Task: estimate the HSE06 result for B₂NP [Pmn2₁] ([010] axis strained uniaxially by -1.5%).
Answer: theoretical smallest direct gap 1.736 eV

Q: What does GLLB-SC give for thortveitite-type In₂Ge₂O₇?
A: The theoretical smallest direct gap is 4.472 eV.
Experimentally, it has a band gap of 4.43 eV.